Simulation summary

HSE06//r²SCAN+rVV10 predicts that β-Si3N4(0001) with 6.0 OH and 6.0 NH per nm², in which Br has replaced 2.0 OH per nm² (periodic surface cell, 1.50 nm² in area) (remark: the starting surface has a lower form) has a shift of the vacuum level from the unmodified surface (against the potential deep in the slab) of -0.12 eV.
r²SCAN gives an O atom (bonded to 2 In and 2 Zn at 2.00 to 2.20 Å) in amorphous In-Zn mixed oxide with a molar In-to-Zn ratio of 1:1 (pristine structure from quench run 6) (remark: such values missed their lab check; a learned potential made the glass) a quadrupole coupling C_Q of ¹⁷O of 3.42 MHz and a field-gradient asymmetry η of 0.49.
r²SCAN+rVV10 gives a 6-atom Zn cluster on TiN(111), with a full layer of NH in the places of the next N (lowest heaped or upright form) (remark: an idealized termination) a shortest Zn-Zn distance within the cluster of 2.56 Å, a shortest distance to a surface N atom of 2.17 Å, a net Bader charge on the cluster of 0.22 e, a net Hirshfeld spin moment on the cluster of 0.0 μB and an adhesion energy against the free cluster frozen in this shape (positive if bound) of 1.84 eV.
r²SCAN+rVV10 gives a polar o-phase (Pca21) HfO2 (001) layer between two grounded Si-terminated NiSi2 (001) contacts (8-cation-layer film, CaF2-type NiSi2 electrodes strained to the film's lattice, monodomain, sharp interfaces, polarization referenced to the cubic fluorite phase) (remark: not checked against measurements; the electrode is strained by up to 6.7%; an electrode reconstructed) an out-of-plane electric field in the film (negative if it opposes the polarization) of -1.2 MV/cm.
HSE predicts that a single oxygen vacancy near the interface between (100)-oriented orthorhombic HfO2 and the amorphous SiO2 beneath it (z = 5.7 Å into a-SiO2 (z = 0 at interface 1), bonding neighbors: 2 Si) (remark: one site in one model; includes a wider rearrangement of the stack; not converged with the cell's size; this method missed its lab check) has a transition level above valence band of orthorhombic HfO2 (0/-2) of 5.26 eV, a transition level below conduction band of orthorhombic HfO2 (0/-2) of 0.77 eV, a transition level above valence band of amorphous SiO2 (0/-2) of 5.74 eV and a transition level below conduction band of amorphous SiO2 (0/-2) of 1.74 eV.
ωB97M-V/SMD//B3LYP-D4 predicts that wet-etch cleavage of the B–N linkage in B(NH2)2–NHB(NH2)2 by HF together with H3O⁺ in aqueous solution, a cluster model for boron nitride (3 additional explicit water molecules, 1 M preassociated etchant, associative pathway) (remark: this method missed its lab check) has a Gibbs energy of the reactant complex relative to the separated reactants (25 °C) of -43.8 kJ/mol, a Gibbs energy of the first transition state relative to the separated reactants (B-F forms, 25 °C) of -21.8 kJ/mol, a Gibbs energy of the first intermediate relative to the separated reactants (adduct, 25 °C) of -72.2 kJ/mol, a Gibbs energy of the second transition state relative to the separated reactants (H transfer, 25 °C) of -63.3 kJ/mol, a Gibbs energy of the second intermediate relative to the separated reactants (adduct, 25 °C) of -106.0 kJ/mol and a Gibbs energy of the third intermediate relative to the separated reactants (adduct, 25 °C) of -54.3 kJ/mol.
HSE06 on r²SCAN geometries gives an O atom (bonded to 2 In and 2 Zn at 2.03 to 2.18 Å) in amorphous oxide with a metal composition of In:Ga:Zn = 2:1:2 (pristine structure from quench run 5) (remark: such values missed their lab check; a learned potential made the glass) a quadrupole coupling C_Q of ¹⁷O of -3.25 MHz.
HSE06 on r²SCAN geometries predicts that an H atom (of a hydroxyl; nearest O at 0.996 and 1.71 Å; its O has Zn at 1.98 Å (which has 3 O), Zn at 2.01 Å (5 O), Zn at 2.08 Å (4 O)) at interstitial H (charge -1; as a hydroxyl; nearest metals Zn at 2.4 Å, Zn at 2.4 Å, Zn at 2.4 Å, Zn at 2.6 Å and Zn at 2.7 Å) in amorphous In-Zn mixed oxide with a molar In-to-Zn ratio of 1:5 (remark: such values missed their lab check, which had only other elements; a learned potential made the glass; metals trap two of the electrons, and in HSE06 such forms are almost never as stable as charge +1; includes a lasting rearrangement of the glass) has a quadrupole coupling C_Q of ²H of 0.198 MHz and a field-gradient asymmetry η of 0.02.
HSE gives Co on Ta's site in B-Ta2O5 (space group C2/c) (remark: this method missed its lab check on levels) an emission width at 300 K (hole capture at charge -3) of 0.67 eV.
r²SCAN-D4//rev-vdW-DF2 gives solid Zn(tmeda)(C4H9)2 (C4H9 has SMILES C[CH-]CC) (molecular crystal, space group C2/c, 2 formula units per primitive cell) (remark: the same calculation in rev-vdW-DF2 missed its lab check on differences between like compounds) a static sublimation energy (no vibrations) of 112.7 kJ/mol, a sublimation enthalpy at 298 K (estimated as the static energy minus 2RT) of 107.7 kJ/mol and a D4 dispersion part of the static sublimation energy of 67.2 kJ/mol.
LDA on r²SCAN+rVV10 geometries gives a freestanding (010)-oriented Hf0.5Zr0.5O2 thin film 6 cation layers thick, cut from the ferroelectric orthorhombic Pca2_1 phase (c as the polar axis, Hf layers alternating with Zr layers, each surface carrying 2 adsorbed HF per 27 Å²) (remark: not checked against measurements; the bare film is only metastable) an energy change from the bare film (per HF taken up, negative if favorable) of -2.556 eV.
harmonic transition-state theory on r²SCAN+rVV10//rev-vdW-DF2 predicts that the reaction CH3CH(CH)NC(CH3)NCH(CH2)CH3* + O* → CH3CH(CH)NC(CH3)NCH(CH)CH3* + OH* on Co(0001) (remark: the same calculation in rev-vdW-DF2 missed its lab check on barriers; its magnetic state may differ from rev-vdW-DF2's; the barrier may be far too high, as the path may not begin at the reactant's lowest pose) has a log10 of the forward rate constant in s⁻¹ (200 °C, per site at unit coverages) of 1.9, a log10 of the forward rate constant in s⁻¹ (300 °C, per site at unit coverages) of 3.9, a log10 of the forward rate constant in s⁻¹ (400 °C, per site at unit coverages) of 5.4 and a log10 of the backward rate constant in s⁻¹ (300 °C, per site at unit coverages) of 0.6.
HISS predicts that an O vacancy near the interface of amorphous Al2O3 on ZnO(11-20) (3.8 Å into the ZnO from interface 1, at a site bonded to 4 Zn) (remark: one site in one model; the same calculation in HSE06 missed its lab check) has a transition level above valence band of ZnO (+2/0) of 2.31 eV.
optB88-vdW//rev-vdW-DF2 predicts that the step SiF2N(CH3)2* → N(CH3)2* + SiF2* on the (131) surface of C54-TiSi2 (a < b < c) with Si/Ti termination (remark: not checked against measurements) has a reaction energy (each species adsorbed separately) of 0.26 eV.
r²SCAN+rVV10 gives the reaction GeCl2(g) → GeCl2* (addition to dangling bonds; the Ge atom bridges the two sites) at two bonded surface atoms (bare Ge and bare Ge) on otherwise H-saturated Ge(110) (slab model with a 1.36 nm² lateral cell) a length of the new Ge-Ge bond in the product (shorter of two) of 2.48 Å and a length of the new Ge-Ge bond in the product (longer of two) of 2.48 Å.
r²SCAN predicts that interstitial palladium (Pd_i) in C-type Sc2O3 (remark: the spin is unsure; a lower state may be missing) has a unpaired electrons (charge +4) of 0.0, a unpaired electrons (charge +3) of 1, a unpaired electrons (charge +2) of 2, a unpaired electrons (charge +1) of 1, a unpaired electrons (charge 0) of 0.0 and a local moment on the Pd atom (charge +3, in its PAW sphere) of 0.51 μB.
ωB97X-D3(BJ) gives the TS for the homogeneous vapor-phase exchange of ligands that converts Ti(CH3)2Cl2 and Al(CH3)3 into Ti(CH3)3Cl and Al(CH3)2Cl (singlet channel, step 1 out of 2) a magnitude of the imaginary frequency of 57 cm-1 and a total Hirshfeld charge on the first reactant's atoms of 0.20 e.
GGA-PBEsol gives LaLuO3 crystallized in a perovskite lattice (coherent (111) film at -2% biaxial strain, one P21/c domain, pseudocubic axes a, b, c from shortest to longest, 0 K, strain held constant) (remark: not checked against measurements) a permittivity between fields of ±1 MV/cm (normal to the film) of 30.6, a polarization induced by 1 MV/cm (normal to the film) of 2.62 μC/cm² and an energy density stored at 1 MV/cm (normal to the film) of 1.32 J/cm³.
RPBE//rev-vdW-DF2 predicts that Ir(MeCp)(cod) adsorbed on Ir(211) precovered with 7.7 CO per nm² (1.82 nm² cell, cod: 1,5-cyclooctadiene) (remark: the same calculation in rev-vdW-DF2 missed its lab check on clean surfaces) has an adsorption energy (negative if bound) of 1.57 eV.
r²SCAN+rVV10//rev-vdW-DF2 gives the reaction Al(dmap)I* → Al(dmap)* + I* on Al-terminated Ni2Al3(10-11) (dmap: 1-dimethylamino-2-propoxide) (remark: the same calculation in rev-vdW-DF2 missed its lab check) an activation barrier from the adsorbed reactant of 0.30 eV.
ωB97M-V/SMD//B3LYP-D4 gives Si-O scission in Si(CF3)(OH)2-OSiH3 by H3O⁺-mediated hydrolysis in water, modelling a low-k film or a silane-derived monolayer (microsolvated by 3 extra waters, 1 mol/L etchant, associative route) (remark: this method missed its lab check; probably too high, as the hydronium must stay beside the bond) a Gibbs energy barrier at 25 °C (largest rise from the reactants or any minimum reached first) of 82.5 kJ/mol, a log10 of the Eyring rate per bond in s⁻¹ (25 °C, 1 mol/L of etchant) of -1.7 and a log10 of the second-order Eyring rate constant per bond in L mol⁻¹ s⁻¹ (25 °C, dilute limit) of -1.7.
r²SCAN predicts that an In atom (bonded to 5 O; to 6 O without the defect; 2.64 Å from the defect) at an O vacancy (charge 0; the missing O was bonded to 2 In and 1 Ga; nearest metals Ga at 1.6 Å, In at 1.9 Å, In at 2.6 Å, Ga at 3.1 Å and In at 3.6 Å) in amorphous In-Ga mixed oxide with a molar In-to-Ga ratio of 2:1 (remark: not checked against measurements; a learned potential made the glass; with the core hole its sign may differ) has an initial-state In 1s binding-energy shift (relative to its element's mean in the defect-free film) of -0.01 eV and an initial-state In 1s binding-energy shift (relative to the same atom without the defect) of 0.17 eV.
DD-PBE0 on HSE06 geometries predicts that F on O's site next to Zn on Sn's site in rutile SnO2 (space group P42/mnm) (charge 0, spin 1/2, about Cs symmetry, nucleus: Sn with 6 O at 2.01 to 2.08 Å, 4.71 Å from the atom with the most spin) (remark: the isotropic part lacks core polarization) has an isotropic ¹¹⁹Sn hyperfine coupling a of 13.6 MHz and an axial ¹¹⁹Sn hyperfine coupling b (A∥ = a + 2b) of 0.33 MHz.
CCSD(T)//ωB97X-D3(BJ) gives the gas-phase dissociative electron attachment e⁻ + MoCp(OMe) → Mo(OMe) + Cp⁻ (remark: not checked against measurements) a thermochemical threshold energy at 0 K of 2.57 eV.
RPBE//rev-vdW-DF2 predicts that the reaction (Cp)* → cyclo[CCHCHCHCH]* + H* on Al-terminated NiAl(100) (remark: not checked against measurements) has a reaction energy (each species adsorbed separately) of 0.24 eV.
GGA-PBEsol gives the band of the antisymmetric C-H stretch of CH3 bonded to Si (6 modes per cell) at the reacting site after the step SiMe3(NMe2) → SiMe3* + NMe2* on clean Cu(110) (computational cell 1.1 nm² in area) (remark: not checked against measurements; the product may have lower forms) an infrared intensity (per cell, field normal to the surface) of 13 km/mol.
rev-vdW-DF2//r²SCAN+rVV10 gives the ligand transfer O* + SiF4 → O-SiF3* + F*, which hands F to a top Hf atom (originally bonded to 6 O) on pristine monoclinic HfO2(-111) (periodic surface cell, 1.31 nm² in area) (remark: not checked against measurements) an adsorption energy before reaction (negative if bound) of -1.61 eV, a reaction energy (from the separated reactants to the product) of -1.64 eV and a reaction energy (from the separated reactants to the product, at the best site found) of -1.78 eV.
r²SCAN gives interstitial hydrogen close to the interface of amorphous Al2O3 with the (001) face of In2O3 in the bixbyite structure (0.9 Å into the bixbyite In2O3 from interface 1, bonded to 1 O at charge +1, bonded to 1 Al + 1 In at charge -1, Fermi level at the VBM of bixbyite In2O3, against H2 molecules) (remark: one site in one model; not checked against measurements) a formation energy (charge 0) of 2.51 eV and a formation energy (charge -1) of 3.76 eV.
r²SCAN predicts that layered hexagonal (held flat) AlN with Zn on 8.33% of the cation sites and Ti on 8.33% of the cation sites (clamped to the wurtzite phase's (0001) plane at +1% biaxial strain, one quasi-random Al40Zn4Ti4N48 cell) (remark: not checked against measurements) has a lattice constant a of 3.173 Å and a lattice constant c of 4.421 Å.
r²SCAN predicts that an O atom (bonded to 1 Ga and 3 Zn; 3.58 Å from the defect) at an O vacancy holding one H (charge +1; as H on metal; the missing O was bonded to 2 Ga and 1 Zn; nearest metals Ga at 1.8 Å, Zn at 2.0 Å, Ga at 2.8 Å, Ga at 3.5 Å and Ga at 3.6 Å) in amorphous Ga-Zn mixed oxide with a molar Ga-to-Zn ratio of 1:1 (remark: not checked against measurements; a learned potential made the glass; without the cell's charged background, about 0.2 eV higher per unit of positive charge; with the core hole its sign may differ) has an initial-state O 1s binding-energy shift (relative to its element's mean in the defect-free film) of 0.78 eV and an initial-state O 1s binding-energy shift (relative to the same atom without the defect) of 0.18 eV.
HSE gives interstitial Ar in Zn2SnO4 (space group P4122) (with the pure elements as reservoirs) (remark: a lower state may be missing; the guest may have taken a host atom's site; not checked against measurements) a formation energy with Fermi level in mid gap of 6.01 eV, a most stable charge with Fermi level in mid gap of 2 e and a formation energy with Fermi level at valence band top (charge +2) of 2.70 eV.
r²SCAN-D4/SMD//B3LYP-D4 predicts that the aqueous cleavage of the Si-P bond of SiH2(OH)-PH2 (a cluster model of phosphorus-doped silicon) by acid hydrolysis with H3O⁺ (extra explicit H2O: 3, etchant: 1 mol/L, pathway: direct, no adduct) (remark: this method missed its lab check; no saddle was found, so a constrained structure stands in for it; probably too high, as the hydronium must stay beside the bond) has a Gibbs energy of the second transition state relative to the separated reactants (Si-O forms, Si-P breaks and H transfer, 25 °C) of 59.1 kJ/mol.